Simulation summary

PBEsol+D3(BJ) gives orthorhombic InAlTe₃ [Cmc2₁] a formation energy per atom of -0.26 eV per atom. PBEsol gives the point defect S_Se (site 2 of 5) in triclinic Cd₅ZnSe₅Te [P1] (1 of 10 replaced) an energy of substitution of -0.12 eV. HSE06 gives the (11-20) surface of Cd3ZnS2Te2 [P3m1] (8.5 Å film) a surface energy γ of 0.21 J m-2. HSE06+D3 gives a two-dimensional (2D) nanosheet of monoclinic Hf₃ZrTiSe₁₀ [Cm] (N = 2 layers) a VBM depth below vacuum of 5.93 eV. WC gives the point defect Pt_Ir in trigonal Ru₃Ir₂Co [P3̄m1] (25% Pt-doped) a density of states within about 0.4 eV of the Fermi energy of 1.137 states/eV per atom, a DOS spin polarization near E_F of -4.28 %, a net magnetic moment of the simulation cell (spin only) of 2.085 Bohr magnetons and a largest local spin magnetic moment μ_spin of 1.170 Bohr magnetons. PBEsol gives cubic YZrZn₄ [F4̄3m] a density of states within about 0.4 eV of the Fermi energy of 0.947 states/eV per atom. MACE-MPA-0 (machine-learned potential) predicts that the (10-10) surface of YScO2 [R-3m] (10.2 Å film) has a surface energy γ of 0.59 J m-2. AM05 predicts that a neutral Co-on-Ir antisite in Sc2IrCo [Fm-3m] (32-atom cell) has a density of states within about 0.4 eV of the Fermi energy of 0.467 states/eV per atom, a DOS spin polarization near E_F of 8.11 %, a net magnetic moment of the simulation cell (spin only) of 2.128 Bohr magnetons and a largest local spin magnetic moment μ_spin of 0.442 Bohr magnetons. r²SCAN predicts that orthorhombic Ag₃Sn (100) [Imm2] (6.3 Å thick) has a workfunction of 3.90 eV. r²SCAN predicts that orthorhombic LaScLu₂S₆ [Pmn2₁] has a volume of 22.9 Å3/atom. PBEsol gives cubic MgLaCuZn (110) [F4̄3m] (7.3 Å thick) a density of states within about 0.2 eV of the Fermi energy of 0.864 states/eV per atom. r²SCAN predicts that the neutral point defect V_Sc (site 3 of 4) in monoclinic YSc₄In₃N₈ [Pm] (supercell of 32 atoms) has an average displacement of first-nearest-neighbor atoms away from the defect site of 0.152 Å and a maximum displacement of a host atom from its unrelaxed position of 0.185 Å. sX-LDA gives a two-dimensional (2D) nanosheet of monoclinic ordered PtS₁.₅Se₀.₅ [P2₁/m] (N = 2 layers) (remark: doubtful: this k-mesh is coarse for a metal) a CBM depth below vacuum of 5.02 eV. r2SCAN+rVV10 predicts that Ir substituting for Ni in a sheet of NiS2 (1 in 8) has an energy of substitution of 1.31 eV. PET-OMat-S (machine-learned potential) predicts that Sr8Ca [I4/mmm] has a frequency of the lowest Γ-point optical mode (negative values denote imaginary frequencies) of 57.73 cm^-1. r2SCAN+rVV10 predicts that the point defect Ta_Pt in rhombohedral PtTe [R3̄m] (1 of 14 replaced) has a density of states within about 0.4 eV of the Fermi energy of 0.436 states/eV per atom. r²SCAN gives monoclinic La₈Al₂Sb₂Se₃S [C2/m] a formation energy per atom of -1.55 eV per atom. MACE-MPA-0 (machine-learned potential) gives monoclinic Au₂Pd₃Sn₂ (001) [C2/m] (13.0 Å thick) a surface energy γ of 0.70 J m-2. r²SCAN gives rhombohedral VTlF₂ (112̄0) [R3̄m] (6.5 Å thick) a workfunction of 3.02 eV. HSE06 predicts that the (100) surface of BiAlO3 [Pnma] (5.4 Å film) has a VBM depth below vacuum of 6.05 eV. HSE06 gives a neutral Pt-on-Pd antisite (site 1 of 3) in Pt3Pd5 [R-3m] (32-atom cell, Pt-rich) (remark: doubtful: it includes the strain energy of another functional's geometry) an E_form of -0.06 eV. PET-MAD-S 1.6 (machine-learned potential) gives tetragonal Ti₅WZn₂ [I4/mmm] an elastic stiffness constant C44 of 80.14 GPa, an isotropic Poisson ratio (VRH) of 0.360, a polycrystalline longitudinal sound velocity of 4.874 km/s, a polycrystalline shear wave velocity of 2.278 km/s and a Debye temperature from elastic wave velocities of 303.7 K. r²SCAN gives wolframite-type InTaO₄ a calculated largest E_g near the Fermi energy of 4.256 eV and a calculated gap between the highest occupied and lowest unoccupied levels of 4.256 eV. r²SCAN gives monoclinic Ca₂La₂InSnGe₄ [P2/m] a formation energy per atom of -0.77 eV per atom.